Simulation summary

Formula, Space group, System, Theory, Result, measured
SnSc2O5, Pnma, -, SevenNet-l3i5 (machine-learned potential), isotropic shear modulus μ (Hill approximation) 31.07 GPa; Young's modulus (Voigt–Reuss–Hill average) 82.85 GPa, -
Sn2PbBaO6, Pmm2, -, SevenNet-l3i5 (machine-learned potential), isotropic shear modulus μ (Hill approximation) 77.18 GPa; Young's modulus (Voigt–Reuss–Hill average) 191.9 GPa; Poisson's ratio ν_H in the Hill approximation 0.243; longitudinal sound speed in the polycrystalline material 5.418 km/s; transverse acoustic velocity v_T in polycrystalline form 3.155 km/s; Θ_D (elastic) 427.1 K, -
HfGeS3Se, P3m1, -, PET-MAD-S 1.6+D3(BJ) (machine-learned potential), isotropic shear modulus μ (Hill approximation) 20.27 GPa; Young's modulus (Voigt–Reuss–Hill average) 51.25 GPa; elastic modulus C11 125.9 GPa; elastic modulus C12 42.06 GPa; elastic modulus C13 9.15 GPa; elastic modulus C33 33.08 GPa, -
B1 MgTe, -, -, DFT (r2SCAN), isotropic shear modulus μ (Hill approximation) 34.23 GPa; Young's modulus (Voigt–Reuss–Hill average) 83.76 GPa; elastic modulus C11 95.67 GPa; elastic modulus C12 27.94 GPa; elastic modulus C44 34.47 GPa, -
AuCu5I6, P3m1, -, MACE-MPA-0 (machine-learned potential), isotropic shear modulus μ (Hill approximation) 11.60 GPa; Young's modulus (Voigt–Reuss–Hill average) 31.56 GPa; elastic modulus C11 51.62 GPa; elastic modulus C12 30.11 GPa; elastic modulus C13 27.36 GPa; elastic modulus C33 66.51 GPa, -
cubic TiPbO3, Pm-3m, started as Pmmm, DFT (PBEsol), isotropic shear modulus μ (Hill approximation) 98.75 GPa; Young's modulus (Voigt–Reuss–Hill average) 252.5 GPa; total energy with respect to the P4mm structure 15.94 meV atom⁻¹; Poisson's ratio ν_H in the Hill approximation 0.278; longitudinal sound speed in the polycrystalline material 6.208 km/s; transverse acoustic velocity v_T in polycrystalline form 3.440 km/s, "TiPbO3 (P4mm): Young's modulus 81 GPa (298 K); TiPbO3 (phase not stated): Poisson's ratio 0.2 (approximate, ceramic with TiPbO3 main phase)"
In6As5Sb, Cm, -, PET-OMat-S (machine-learned potential), isotropic shear modulus μ (Hill approximation) 23.46 GPa; Young's modulus (Voigt–Reuss–Hill average) 60.05 GPa; Poisson's ratio ν_H in the Hill approximation 0.280; empirical Vickers hardness estimate 3.543 GPa; longitudinal sound speed in the polycrystalline material 3.794 km/s; transverse acoustic velocity v_T in polycrystalline form 2.099 km/s, -
AlIn2P2As, P3m1, on the lattice of In2GaP2As, DFT (PBEsol), isotropic shear modulus μ (Hill approximation) 33.22 GPa; Young's modulus (Voigt–Reuss–Hill average) 85.73 GPa; elastic modulus C11 118.8 GPa; elastic modulus C12 45.62 GPa; elastic modulus C13 38.52 GPa, -
NaYSn2O6, P4/mmm, -, SevenNet-l3i5 (machine-learned potential), isotropic shear modulus μ (Hill approximation) 76.07 GPa; Young's modulus (Voigt–Reuss–Hill average) 195.8 GPa; elastic modulus C11 287.4 GPa; elastic modulus C12 73.63 GPa; elastic modulus C13 89.70 GPa; elastic modulus C33 298.5 GPa, -
SrLi4S2Br2, P4/mmm, -, SevenNet-0+D3(BJ) (machine-learned potential), isotropic shear modulus μ (Hill approximation) 13.26 GPa; Young's modulus (Voigt–Reuss–Hill average) 34.72 GPa; elastic modulus C11 55.66 GPa; elastic modulus C12 25.49 GPa; elastic modulus C13 18.58 GPa; elastic modulus C33 41.20 GPa, -
CdCaI4, P2/m, -, PET-OMat-S+D3(BJ) (machine-learned potential), isotropic shear modulus μ (Hill approximation) 7.54 GPa; Young's modulus (Voigt–Reuss–Hill average) 19.34 GPa; Poisson's ratio ν_H in the Hill approximation 0.283, -
MnFe2Ir4Ni5, Pmmm, -, PET-OMat-S (machine-learned potential), isotropic shear modulus μ (Hill approximation) 109.1 GPa; Young's modulus (Voigt–Reuss–Hill average) 273.0 GPa; Poisson's ratio ν_H in the Hill approximation 0.251; longitudinal sound speed in the polycrystalline material 4.896 km/s; transverse acoustic velocity v_T in polycrystalline form 2.823 km/s; Θ_D (elastic) 403.0 K, -